Simulation summary

At the dielectric-dependent range-separated hybrid r2SCAN level, free-standing monolayer PdS2 (pentagonal) (remark: such values missed their lab check) shows an absolute VBM energy (vacuum level = 0) of -6.53 eV.
According to HSE06//r2SCAN+rVV10, GaN(0001), with H on three in four of the top Ga atoms (remark: the slab has an unscreened polarization field; a thin slab's edges, which may be those of its other face) has a VBM energy with respect to the vacuum level of -7.62 eV and an EC relative to E_vac of -4.25 eV.
According to rev-vdW-DF2, free-standing monolayer WSSe (Janus 2H) (remark: such values missed their lab check) has an absolute VBM energy (vacuum level = 0) of -5.64 eV.
At the r2SCAN+rVV10 level, monolayer MoS2 (remark: a thin slab's edges, which may be those of its other face) shows a valence band maximum relative to the vacuum level of -6.16 eV and a conduction band minimum relative to the vacuum level of -4.39 eV.